Simulation summary

Task: estimate the r2SCAN ΔSCF on r2SCAN+rVV10 geometries result for a surface Zn atom (bonded to 3 O, and to O of the adsorbate; 0.1 Å above the adsorbate-free surface's top heavy atom) beside reacted MoO2Cl2 (split into ClMoO2 (on O and Zn) and Cl (on Zn)) on clean wurtzite ZnO(101̄0) (coverage 0.75 per nm²) (remark: its lab check passed, but had no case like this; other products may be lower).
Answer: Zn 2p3/2 core-level shift with respect to the substrate line 0.40 eV, Zn 2p3/2 initial-state shift vs. the substrate line 0.31 eV and Zn 2p3/2 core-level shift from the substrate line (final-state part only) 0.09 eV